Formula	Symmetry	Functional	N_3d(E_F) of Ca in states/(eV·Ca atom)	N_3d(E_F) of Zn in states/(eV·Zn atom)	N_5s(E_F) of In in states/(eV·In atom)	N_5p(E_F) of In in states/(eV·In atom)
Ca3Zn2In3	Cmcm, no. 63	DFT (r2SCAN)	0.48	0.011	0.036	0.75